Simulation summary

According to r2SCAN, purple plague (AuAl2) (+1.5% [001] uniaxial strain) has a lowest zone-center optical phonon frequency (negative if imaginary) of 228.7 cm-1.